Task: estimate the DFT-r2SCAN result for a scandium substitutional on hafnium (Sc_Hf) in Hf2Ni3Cu4 intermetallic [C2/m, No. 12] (sublattice concentration 1/8).
Answer: unit-cell edge length a 4.738 Å, b-axis length 8.173 Å, c-axis lattice parameter 6.282 Å, average distance from the dopant site to its 15 nearest neighbors 2.829 Å and relative variation of the volume per atom 0.051 %

Q: What does SevenNet-0 (machine-learned potential) give for Ba4Li3AgCu4As8 [I-42m, No. 121]?
A: The volume is 21.4 A^3/atom.

Task: estimate the DFT-HSE06 result for Ga5As4Sb(100) surface [I-4m2, No. 119] (8.1 Å thick film).
Answer: theoretical smallest valence-to-conduction band gap at the same k-point 1.401 eV

Q: What does DFT-PBEsol give for In4AlP2Sb3 [Imm2]?
A: The isotropic shear modulus μ (Hill approximation) is 24.91 GPa, the VRH-averaged elastic modulus E is 64.55 GPa, the Hill-averaged Poisson ratio is 0.296, the theoretical Vickers hardness (Hv, empirical model) is 3.761 GPa, the speed of sound (longitudinal, polycrystalline) is 4.086 km/s and the S-wave velocity of the polycrystalline material is 2.201 km/s.

Q: What does DFT (LDA) give for Li2Ba2SbBi(11-20) surface [P-6m2, No. 187] (4.9 Å thick film)?
A: The electron affinity (EA) is 2.40 eV.

Q: What does DSH give for BaSi4O9 [P-6c2]?
A: The theoretical largest eigenvalue gap in the neighborhood of the Fermi level is 8.481 eV and the theoretical occupied-unoccupied gap is 8.481 eV.

Task: estimate the DFT-r2SCAN result for LaSc3O6 (lanthanum scandium oxide) [R3, No. 146] (remark: doubtful).
Answer: reciprocal of the direction-averaged inverse hole effective mass 2.221 m_e

Task: estimate the HISS result for a hafnium substitutional on yttrium (Hf_Y) (next to 12 Y) in CaY3 intermetallic [P-6m2, No. 187] (sublattice concentration 1/27).
Answer: electronic DOS in a window of about ±0.4 eV centered on the Fermi energy 1.212 states/eV per atom

Task: estimate the DFT-HSE06 result for a neutral hydrogen interstitial defect (H_i) in BaHfSe3 (barium hafnium selenide) [Cmcm, No. 63] (30-site supercell, all Δμ = 0 relative to the elemental phases) (remark: doubtful: it includes the strain energy of another functional's geometry).
Answer: formation enthalpy 1.09 eV

Task: estimate the PBEsol+DMFT result for Y4NiPd2PtAs4 [Pm, No. 6].
Answer: long-time d-shell moment in the paramagnet (maximum over sites) 0.027 Bohr magnetons, maximum equal-time d-shell moment 0.961 Bohr magnetons and quasiparticle mass enhancement 1/Z 1.029

Q: What does DFT-HSE06 give for Ca5ZnO6 [C2/m]?
A: The unit-cell edge length a is 5.772 Å, the b-axis length is 10.02 Å, the c-axis lattice parameter is 5.761 Å, the mass density is 3.822 g/cm^3, the nearest-neighbor distance averaged over all atoms is 2.315 Å and the β (conventional cell) is 109.3 deg.

Q: What does HSE12s give for the (001) surface of SrSeO4 [P21/c] (3.5 Å film) (remark: doubtful: it includes the strain energy of another functional's geometry)?
A: The surface energy is 0.36 J/m^2.

Task: estimate the SOGGA result for a (110) slab of RuIr2NiAl4 intermetallic [P4mm, No. 99] (6.3 Å thick film).
Answer: electron work function 4.96 eV

Task: estimate the optPBE-vdW result for NbWCo10Pt2Al2 [Imm2, No. 44] (remark: doubtful: it includes the strain energy of another functional's geometry).
Answer: formation energy per atom -0.18 eV per atom

Q: What does DFT-HSE06 give for a (100) slab of LaPdAgSn2 intermetallic [P4/nmm, No. 129] (6.8 Å thick film)?
A: The theoretical band gap is 0.00 eV.

Task: estimate the v2-sregTM result for a copper substitutional on iron (Cu_Fe) (site 3 of 3) in Mn3Fe5 intermetallic [R-3m, No. 166] (20% Cu substitution) (remark: doubtful).
Answer: electronic DOS in a window of about ±0.4 eV centered on the Fermi energy 1.130 states/eV per atom, degree of spin polarisation around EF -4.12 %, total spin magnetic moment of the cell 6.934 Bohr magnetons and largest local spin magnetic moment μ_spin 2.126 Bohr magnetons

Task: estimate the PBEsol+DMFT result for a (100) slab of MnPdNiGa intermetallic [I-4m2, No. 119] (9.5 Å thick film).
Answer: long-time d-shell moment in the paramagnet (maximum over sites) 4.014 Bohr magnetons and maximum equal-time d-shell moment 4.079 Bohr magnetons

Task: estimate the DFT-r2SCAN result for a (0001) slab of CaIrO3 (calcium iridate) [R-3, No. 148] (19.4 Å thick film).
Answer: electronic DOS in a window of about ±0.2 eV centered on the Fermi energy 0.254 states/eV per atom, degree of spin polarisation around EF -90.95 % and largest local spin magnetic moment μ_spin 0.548 Bohr magnetons

Q: What does optPBE-vdW give for a bromine substitutional on sulfur (Br_S) (site 1 of 3) in orpiment (diarsenic trisulfide) [P21/c, No. 14] (2.78% Br substitution)?
A: The theoretical largest eigenvalue gap in the neighborhood of the Fermi level is 1.216 eV and the theoretical occupied-unoccupied gap is 0.000 eV.
As measured, undoped As2S3 (monoclinic, P21/c) has a band gap of 2.5 eV.

Task: estimate the EAM (force field) result for Ta4Cu3 [P6/mmm].
Answer: volume 15.4 A^3/atom

Q: What does PET-OMat-S (machine-learned potential) give for a neutral native zirconium interstitial (Zr_i) in ZrTiCSe [P-6m2, No. 187] (32-site supercell, all Δμ = 0 relative to the elemental phases)?
A: The formation enthalpy is 7.11 eV.

Task: estimate the BEEF-vdW result for a silicon substitutional on gallium (Si_Ga) (next to 7 Ga, 6 Ni and 1 Sc) in ScNi5Ga7 intermetallic [Imm2, No. 44] (14.3% Si substitution) (remark: doubtful: the average over energy may be far from the value at the Fermi level itself, and can even change the other way).
Answer: electronic DOS in a window of about ±0.4 eV centered on the Fermi energy 0.468 states/eV per atom

Q: What does r²SCAN+rVV10 give for a tellurium substitutional on sulfur (Te_S) in HfSn3S2Se6 [P2/m, No. 10] (sublattice concentration 1/4)?
A: The substitution energy E_sub is 0.83 eV.

Q: What does DFT-PBEsol give for In2AsPS4Se4 [C2, No. 5]?
A: The effective mass of electrons is 0.78 m_e.